According to PET-MAD-S 1.6 (machine-learned potential), Fr2KAsH2F4 in I4/mmm has a formation enthalpy of -1.76 eV/atom.
According to PET-OMat-S (machine-learned potential), tetragonal intermetallic Zr2GaBi3 in P-4m2 has a formation enthalpy of -0.28 eV/atom.
At the HSE06+D3(BJ) level, rhombohedral ordered In0.75Ga0.25Te in R3m shows a formation enthalpy of -0.36 eV/atom.
According to PBEsol, ZnSiAs2 in R3m has a formation enthalpy of -0.08 eV/atom. In the lab, ZnSiAs2 (I-42d) shows a formation enthalpy of -92.9 kJ/mol.
At the PBEsol level, orthorhombic SrCdOTe in Cmc2_1 shows a formation enthalpy of -1.49 eV/atom.
According to PET-OMat-S (machine-learned potential), In5P3As2 in I-4m2 has a formation enthalpy of -0.23 eV/atom.
According to r2SCAN-L, tetragonal Ba2SeH2 in I4/mmm has a formation enthalpy of -1.26 eV/atom.
At the MACE-MPA-0 (machine-learned potential) level, monoclinic ordered MgPb2S1.5Se1.5 in Cm shows a formation enthalpy of -0.76 eV/atom.
At the r2SCAN+SOC level, trigonal W2Ti4C5Si in P3m1 shows a formation enthalpy of -0.29 eV/atom.
According to BEEF-vdW, LiZnAs in R-3m has a formation enthalpy of -0.38 eV/atom.
At the rSCAN level, monoclinic KSbS in P2_1/m (remark: doubtful: it includes the strain energy of another functional's geometry) shows a formation enthalpy of -0.79 eV/atom.
According to r2SCAN, orthorhombic intermetallic YCoIn2 in Cmcm has a formation enthalpy of -0.32 eV/atom.
According to mBEEF, Hf2InN in P63/mmc (remark: doubtful: it includes the strain energy of another functional's geometry) has a formation enthalpy of -1.10 eV/atom.
According to LDA, monoclinic rubidium cadmium zinc oxide (Rb2CdZn2O4) in C2/m (remark: doubtful: it includes the strain energy of another functional's geometry) has a formation enthalpy of -1.50 eV/atom.
At the PBEsol level, monoclinic magnesium carbide (Mg2C3) in C2/m shows a formation enthalpy of 0.21 eV/atom. As measured, Mg2C3 (Pnnm) has a formation enthalpy of 0.165 eV/atom (298 K).
At the rVV10 level, IrMnTe4 in P2/m shows a formation enthalpy of -0.17 eV/atom.